First-principles data

crystal, theory, remark, result
O on an outer site of S in free-standing monolayer TiS3, HSE06 hybrid DFT, "a lower bound, as the guest's own compounds aren't counted; not checked against measurements", "neutral defect formation energy (Ti-rich, O from O2 gas) -2.60 eV; neutral defect formation energy (S-rich, O from O2 gas) -1.11 eV"
an adatom of In on free-standing monolayer 1T-PtSe2, HSE06 hybrid DFT, a hybrid suits the metal reservoir poorly; not checked against measurements, "energy of formation when neutral, from solid indium 0.90 eV"
Y_Mo defect in a free-standing 2H-MoTe2 monolayer, HSE06 hybrid DFT, "a lower bound, as the guest's own compounds aren't counted; not checked against measurements", "neutral-state formation energy at Mo-rich chemical potentials, with hexagonal close-packed yttrium as the Y source -0.57 eV; neutral-state formation energy at Te-rich chemical potentials, with hexagonal close-packed yttrium as the Y source -1.57 eV"
an adatom of Al on free-standing monolayer 2H-MoS2, rev-vdW-DF2, depends on the cell's size; a carrier spreads over the cell; not checked against measurements, "E_f(q = 0), μ_Al = μ(fcc Al) 1.75 eV"
Zr_S defect in a free-standing 1T-ZrS2 monolayer, r2SCAN+rVV10, depends on the cell's size; a carrier spreads over the cell; the same atoms are lower as another defect; not checked against measurements, "formation energy when neutral (from hcp Zr and α-S) 4.26 eV; E_form of the neutral defect, Zr-rich 1.66 eV; E_form of the neutral defect, S-rich 9.45 eV"
molybdenum vacancy in free-standing single-layer 2H-MoSe2, r2SCAN+rVV10, not checked against measurements, "defect formation energy in the neutral charge state, with the Mo chemical potential set by bcc Mo 6.13 eV; E_form of the neutral defect, Mo-rich 6.13 eV; E_form of the neutral defect, Se-rich 4.09 eV"
Pd_S defect in a free-standing 2H-WS2 monolayer, rev-vdW-DF2, not checked against measurements, formation energy when neutral (from fcc Pd and α-S) 2.75 eV
(CH)_Se substitutional defect in an isolated InSe monolayer, r2SCAN+rVV10, "a lower bound, as the guest's own compounds aren't counted; not checked against measurements", "neutral formation energy, In-rich, with C from graphite and H from H2 gas 2.44 eV; neutral formation energy, Se-rich, with C from graphite and H from H2 gas 3.64 eV"
"Mo_S point defect in 1L Janus MoSSe (2H), free-standing", rev-vdW-DF2, not checked against measurements, "energy of formation of the charge-neutral defect, using elemental bcc Mo and α-phase S as references 5.52 eV"
substitutional C on the Se sublattice next to an adjacent V_Se in the same Se sublayer of unsupported monolayer 2H-WSe2, r2SCAN+rVV10, "a lower bound, as the guest's own compounds aren't counted; not checked against measurements", "neutral formation energy, W-rich, with C from graphite 4.41 eV; neutral formation energy, Se-rich, with C from graphite 6.03 eV"
Ga-site Ge in free-standing GaSe single layer, rev-vdW-DF2, not checked against measurements, formation energy when neutral (from diamond-structure Ge and solid Ga) 1.62 eV
Ga-site Zn in free-standing GaTe single layer, HSE06 hybrid DFT, "a lower bound, as the guest's own compounds aren't counted; not checked against measurements", "neutral-state formation energy at Ga-rich chemical potentials, with hexagonal close-packed zinc as the Zn source 0.81 eV; neutral-state formation energy at Te-rich chemical potentials, with hexagonal close-packed zinc as the Zn source -0.12 eV"